Task: estimate the r2SCAN+rVV10 result for the band of the bend of OH bonded to La and Si (mixed with the antisymmetric Si-O stretch of O bonded to La and two Si; the highest in wavenumber of 3 such; one mode per cell) at the reacting site after the step La-O-H* + HfCl4 → La-O-HfCl3* + HCl (earlier: LaCp3 binds at O-H and loses Cp as CpH, then H2O replaces the grafted group's Cp with OH, releasing CpH (twice)) on alpha-cristobalite SiO2 (101) surface carrying 4.9 × 10¹⁴ single silanols/cm² (1.6 nm² cell) (remark: such values missed their lab check in r2SCAN+rVV10; the product may have lower forms).
Answer: harmonic vibrational wavenumber ν̃ 1039 1/cm

Task: estimate the PBEsol at r2SCAN's lattice result for interstitial H in θ-Al2O3 in C2/m (charge +1, Cs symmetry, local vibrational mode: the highest of 2, mainly a stretch of O-H).
Answer: ω_harm 3382 1/cm

Task: estimate the HSE06 at r2SCAN's lattice result for the N_i-N_i associate in wurtzite gallium nitride in P63mc, hexagonal (charge 0, C1 symmetry, local vibrational mode: the 3rd highest of 7 found about its light atoms).
Answer: ω_harm 1013 1/cm

Task: estimate the GGA-PBEsol result for the band of the antisymmetric In-O stretch of O bonded to Hf and three In (mixed with the In-O stretch of O bonded to Hf and two In; one mode per cell) at the reacting site after the step HfCl4 → HfCl3* + Cl* on clean bixbyite In2O3(111) (1.8 nm² cell) (remark: such values missed their lab check in r2SCAN+rVV10; the product may have lower forms; less sure, as it couples to atoms that were held).
Answer: harmonic vibrational wavenumber ν̃ 447 1/cm

Q: What does r2SCAN+rVV10 give for the band of the Si-H stretch of SiH bonded to three Si (2 modes per cell) beside the reacting site before the step SiHCl3(g) → SiHCl2* + Cl* (at two bonded surface atoms (bare Ge and bare Ge)) on otherwise hydrogen-terminated Si(110) surface (1.3 nm² cell)?
A: The intensity-weighted band center in the harmonic approximation is 2155 1/cm, the Morse-estimated fundamental ν_01 is 2076 1/cm and the harmonic frequency with H replaced by D is 1550 1/cm.

Task: estimate the HSE06 at r2SCAN's lattice result for the Sc_Zr-Si_Zr associate in monoclinic zirconia in P21/c, monoclinic (charge -1, C1 symmetry, local vibrational mode: the highest of 3) (remark: its lab check passed, but had no case like this).
Answer: ω_harm 916 1/cm

Q: What does rev-vdW-DF2 give for the band of the symmetric C-H stretch of CH3 bonded to C (2 modes per cell) at the reacting site after the step O-AlMe(OiPr)* + H2O → O-Al(OH)(OiPr)* + CH4 (earlier: AlMe2(OiPr) monomer binds at O-H and loses Me as CH4) on amorphous InGaZnO4 with 6.9 OH per nm² (1.2 nm² cell) (remark: such values missed their lab check in r2SCAN+rVV10; one small patch, and a learned potential made the glass; the product may have lower forms)?
A: The intensity-weighted band center in the harmonic approximation is 2928 1/cm.

Q: What does HSE give for the C_Ge-N_Ge associate in α-germanium (at the measured lattice, charge -1, C3v symmetry, local vibrational mode: the 3rd highest of 3, shared by the defect's N and C) (remark: the cell may be too small)?
A: The vibrational wavenumber in the harmonic approximation using a cell with 64 sites and a single k point is 325 1/cm.

Q: What does GGA-PBEsol give for a C_S center in tungstenite (tungsten disulfide) in P63/mmc, hexagonal (2H polytype, at the measured lattice, charge -2, C3v symmetry, local vibrational mode: the 2nd highest of 3)?
A: The ω_harm is 609 1/cm.

Q: What does PBEsol at r2SCAN's lattice give for the Al_Zr-N_O associate in HZO in Pc, monoclinic (polar orthorhombic phase, Hf and Zr in alternate (001) planes, charge +1, at a 3-fold site of O, C1 symmetry, local vibrational mode: the only one, mainly a stretch of O-N) (remark: its lab check passed, but had no case like this)?
A: The ω_harm is 942 1/cm.

Q: What does rev-vdW-DF2 give for the band of the up-and-down vibration of H bonded to three Rh (mixed with the in-plane vibration of H bonded to three Rh; one mode per cell) at the reacting site after the step SiH2Cl* → SiH2* + Cl* (earlier: SiH2Cl2 dissociates at its bond to Cl) on clean Rh(111) surface (1.0 nm² cell) (remark: such values missed their lab check in r2SCAN+rVV10; the product may have lower forms)?
A: The harmonic vibrational wavenumber ν̃ is 1337 1/cm.

Task: estimate the r2SCAN+rVV10 result for the band of the symmetric Ru-N stretch of N bonded to two C and two Ru (mixed with the motion of the slab's own bonds; one mode per cell) at the reacting site before the step NMe2* → NMe* + CH3* (earlier: NMe2 is adsorbed alone) on clean Ru(0001) surface (1.0 nm² cell) (remark: such values missed their lab check in r2SCAN+rVV10).
Answer: harmonic vibrational wavenumber ν̃ 319 1/cm and harmonic frequency with H replaced by D 295 1/cm